Computed values

Ca3InN (space group Pm-3m); r²SCAN; cell volume per atom 23.9 A^3/atom
Zn$_4$OS$_3$ (space group #215), (100)-oriented surface; r²SCAN; surface energy γ 0.77 J/m^2
Ba$_4$SnS$_5$ (space group #79); r²SCAN+rVV10; magnetization M 0.00 Bohr magnetons per atom
BiIn2Te3 (space group Immm); r²SCAN+rVV10; signed spin polarisation of the current (majority +, minority −) 0.00 %; root mean square Fermi velocity 6.76 10⁵ m/s; ħω_p (minimum over directions) 3.95 eV; resistivity–MFP product 19.9 10⁻¹⁶ Ω m²; ρλ along the best axis 17.0 10⁻¹⁶ Ω m²; (ρλ)_max (worst axis) 22.0 10⁻¹⁶ Ω m²
KPt$_2$Se$_3$ (space group #166); r²SCAN; κ$_L$ along the highest-κ direction at room temperature (r2SCAN, BTE) 4.04 W/(m K)
Cd$_4$TeSe$_3$ (space group #25); perturbation theory (r²SCAN); ε$_∞$ used in AMSET 6.9
nickel metavanadate (space group #15), (310)-oriented surface; r²SCAN+U; surface energy γ 0.55 J/m^2
Mg2Si (space group Fm-3m); DD-r²SCANH; difference between the lowest direct and fundamental band gaps (E$_{dir}$ − E$_g$) in DD-r2SCANH 2.09 eV
Cd$_2$SeS (space group #156); HSE06; theoretical E$_g$ 1.69 eV
Fe$_5$CoGa$_2$ (space group #115); r²SCAN; mean interband contribution to Im ε between 800 and 2500 nm 19.1; ⟨σ$_{abs}$⟩/V over the 700–1350 nm band for a small sphere in H₂O 6.8 μm² per μm³; ⟨σ$_{abs}$⟩/V over the 400–700 nm band for a small sphere in H₂O 15.9 μm² per μm³
Cu2GaBS4 (space group I-4); full matrix elements in PBEsol, on HSE06's bands; μ$_n$ computed using full matrix elements 180 cm² V⁻¹ s⁻¹
ilmenite-type MgGeO3 (space group R-3); PBEsol, with HSE06's band energies; acoustic scattering fraction of the p-type resistivity ρ$_{ac}$/ρ (nearest 5%) 10 %; momentum relaxation time τ$_m$ for holes 9 fs; μ$_p$ ∥ c (uniaxial crystal) 3 cm² V⁻¹ s⁻¹; hole mobility μ$_h$ along the most favorable axis, calculated with full matrix elements 7 cm² V⁻¹ s⁻¹; abs(S) at n$_h$ = 10¹⁸ cm⁻³ (same model) 710 μV K⁻¹; hole density-of-states effective mass (HSE06 bands) 9.70 m₀
famatinite-type Cu$_3$AsSe$_4$; r²SCAN; unscreened plasma frequency ω$_p$ from the r²SCAN functional 1.87 eV; 300 K resistivity of 8-nm-wide square nanowires calculated with the r²SCAN functional 126.0 μΩ·cm; phonon-limited resistivity at 77 K from the Ziman formula (r2SCAN) 13.03 μΩ·cm; Drude momentum relaxation time at room temperature calculated with r²SCAN 20.0 fs; phonon-limited temperature coefficient of resistivity α (r2SCAN, 300 K) 0.352 % per K; r2SCAN electrical resistivity anisotropy ratio (max/min) 1.23
Bi$_3$SbTe$_6$ (space group #11); an independent-particle absorption spectrum (r²SCAN, shifted to HSE06's gap); theoretical offset of the absorption edge above E$_g$ 0.13 eV; refractive-index anisotropy at 589 nm 0.709; n(589 nm) 5.33
Dy$_2$Ni$_2$Sn (space group #127); r²SCAN (remark: 4f moments left out); magnetization M 0.00 Bohr magnetons per atom
YNiIn (space group #189); r²SCAN+rVV10; E$_f$ -0.55 eV per atom
CaGe$_3$Se$_4$ (space group #160), (10$\bar{1}$1)-oriented surface; r²SCAN; surface energy γ 0.34 J/m^2
CsPbLaF$_6$ (space group #143), (20$\bar{2}$1)-oriented surface; r²SCAN; surface energy γ 0.43 J/m^2
In2GeTe4 (space group I-4); r²SCAN; ε$_{inf}$ 10.83
Mg$_4$Te$_3$Se (space group #115), temperature: 300, mass of: Se, mass: 127.6; Boltzmann equation in r²SCAN+rVV10, with Se's mass set to 127.6; coherence fraction κ$_C$/(κ$_P$ + κ$_C$) at room temperature from r2SCAN BTE calculations with one element's mass modified 1.00 %; four-phonon contribution to the total scattering rate of heat-carrying phonons at room temperature with one element's mass modified (BTE, r2SCAN) 16.0 %; phonon MFP at 50% κ$_L$ accumulation at room temperature from the r2SCAN BTE with the atomic mass of one element modified 96.9 nm; BTE-calculated LTC along the a axis at room temperature using r2SCAN with one element assigned a different mass 12.35 W/(m K); b-axis lattice thermal conductivity at room temperature (BTE, r2SCAN) with the atomic mass of one element changed 12.35 W/(m K); lattice thermal conductivity along the c axis at room temperature (BTE, r2SCAN, one element's mass modified) 10.41 W/(m K)
BeSnAsP (space group Cc); r²SCAN+rVV10; shear modulus of elasticity 51 GPa; elastic modulus (E) 125 GPa
AgCd$_2$GaSe$_2$S$_2$ (space group #8); phonons at Γ and the response to a field (r²SCAN+rVV10); static dielectric constant ε$_s$ (AMSET input) 10.8; ħω_po 25 meV
HfZr$_2$C$_3$ (space group #71); r²SCAN; magnetization M 0.00 Bohr magnetons per atom
Y5Ge2Bi2 (space group Cmce); r²SCAN+rVV10; ρ$_{calc}$ 6.88 g cm⁻³; energy relative to competing phases 5 meV atom⁻¹; cohesive energy per atom 4.93 eV per atom; density of states at the Fermi level 0.67 per eV per atom